crystal	case	method	remark	In 1s BE shift (initial state only) vs. mean In BE of the defect-free film [eV]	In 1s binding energy shift without final-state effects, relative to the same atom in the absence of the defect [eV]
InGaZnO₄ with an amorphous structure	In atom (bonded to 5 O; 2.76 Å from the defect) at interstitial H (charge +1; as a hydroxyl; nearest metals Zn at 2.3 Å, Zn at 2.5 Å, In at 2.5 Å, In at 2.6 Å and In at 2.8 Å)	r²SCAN	not checked against measurements; a learned potential made the glass; without the cell's charged background, about 0.2 eV higher per unit of positive charge; with the core hole its sign may differ	0.24	0.17
amorphous In-Ga mixed oxide with a molar In-to-Ga ratio of 3:1	In atom (bonded to 5 O; to 6 O without the defect; 3.58 Å from the defect) at interstitial H (charge +1; as a hydroxyl; nearest metals In at 2.5 Å, In at 2.6 Å, In at 2.8 Å, In at 2.9 Å and In at 2.9 Å)	r²SCAN	not checked against measurements; a learned potential made the glass; without the cell's charged background, about 0.2 eV higher per unit of positive charge; with the core hole its sign may differ	-0.13	0.17
amorphous In-Ga-Zn oxide (In:Ga:Zn = 2:1:1)	In atom (bonded to 5 O; 3.68 Å from the defect) at interstitial H (charge -1; as H on metal; nearest metals Ga at 1.9 Å, In at 2.0 Å, Zn at 2.5 Å, In at 3.0 Å and In at 3.1 Å)	r²SCAN	not checked against measurements; a learned potential made the glass; usually not the lowest form at this charge; without the cell's charged background, about 0.2 eV higher per unit of positive charge; with the core hole its sign may differ	0.17	-0.05
amorphous In2O3	In atom (with a share of the trapped electrons; neighbours O at 2.18, 2.22, 2.24, 2.32 and 2.36 Å; nearest metal In at 2.90 Å; 6.36 Å from the defect) at interstitial H (charge -1; as a hydroxyl; nearest metals In at 2.7 Å, In at 2.9 Å, In at 2.9 Å, In at 3.0 Å and In at 3.2 Å)	r²SCAN	not checked against measurements; a learned potential made the glass; the structure isn't a minimum in HSE06; it may ionize in a larger cell; metals trap two of the electrons, and in HSE06 such forms are almost never as stable as charge +1; includes a lasting rearrangement of the glass; without the cell's charged background, about 0.2 eV higher per unit of positive charge; with the core hole its sign may differ	0.35	0.57
amorphous indium gallium zinc oxide with an atomic ratio of In:Ga:Zn = 4:1:1	In atom (bonded to 5 O and 1 H; to 6 O without the defect; 1.90 Å from the defect) at an O vacancy holding one H (charge +1; as H on metal; the missing O was bonded to 2 In and 1 Ga; nearest metals In at 2.0 Å, In at 2.2 Å, Ga at 2.9 Å, In at 3.3 Å and In at 3.9 Å)	r²SCAN	not checked against measurements; a learned potential made the glass; includes a lasting rearrangement of the glass; without the cell's charged background, about 0.2 eV higher per unit of positive charge; with the core hole its sign may differ	0.78	0.42
amorphous In-Ga-Zn oxide (In:Ga:Zn = 10:1:1)	In atom (bonded to 6 O; 2.60 Å from the defect) at interstitial H (charge +1; as a hydroxyl; nearest metals In at 2.6 Å, In at 2.6 Å, Ga at 2.7 Å, In at 3.1 Å and Zn at 3.2 Å)	r²SCAN	not checked against measurements; a learned potential made the glass; without the cell's charged background, about 0.2 eV higher per unit of positive charge; with the core hole its sign may differ	0.14	0.22